Hg2 K1 Pb2 Rb3 (space group Pm) was studied in HSE, where its computed minimum direct energy gap equals 0.659 eV.

Within HSE, Cl4 Cs1 Cu4 I2 Rb1 (space group Pm) is found to have a computed minimum direct energy gap of 3.450 eV.

Ga2Si2S7 (space group C2/m) was studied in HSE, where its computed minimum direct energy gap equals 2.249 eV.

Ag4CdHgSn2S4Se4 (space group P1) (at 3 GPa) was studied in GGA-PBEsol, where its computed minimum direct energy gap equals 0.342 eV.

Within TPSS, CsAuS (space group Cmcm) is found to have a computed minimum direct energy gap of 2.151 eV.

Within r2SCAN+D3(BJ), C2H6Cl5SeTa (space group Cmc21) (+2% (001) biaxial strain, out-of-plane dimension fixed) is found to have a computed minimum direct energy gap of 2.557 eV.

Within rSCAN, HfCSi2O8 (space group P3) is found to have a computed minimum direct energy gap of 5.401 eV.

Within r²SCAN, a two-dimensional crystal of B3 Ga1 N2 P2 is found to have a computed minimum direct energy gap of 2.350 eV.